Simulation summary

When HfTi2 [Cmcm] is calculated with r2SCAN, the field gradient Vzz (Hf) is 11.4 ×10²¹ V/m², the field gradient's asymmetry (Hf) is 0.30, the quadrupole coupling size (Hf) is 932 MHz and the highest NQR line (Hf) is 198 MHz.
We ran r2SCAN on Li6Tl3In [P21/m] and found that its field gradient Vzz (In) is 3.99 ×10²¹ V/m², its field gradient's asymmetry (In) is 0.39, its quadrupole coupling size (In) is 74.5 MHz and its highest NQR line (In) is 12.3 MHz.
We ran r2SCAN on Ni5RhGe2 [Pbam] and found that its field gradient Vzz (Rh) is -9.63 ×10²¹ V/m², its field gradient's asymmetry (Rh) is 0.24, its field gradient Vzz (Ge) is 2.65 ×10²¹ V/m², its field gradient's asymmetry (Ge) is 0.37, its quadrupole coupling size (Ge) is 12.6 MHz and its highest NQR line (Ge) is 2.07 MHz.
When C30H44N2O4 [P-1] is calculated with r²SCAN+rVV10, the field gradient Vzz (N) is -8.91 ×10²¹ V/m², the field gradient's asymmetry (N) is 0.21, the quadrupole coupling size (N) is 4.40 MHz and the highest NQR line (N) is 3.53 MHz.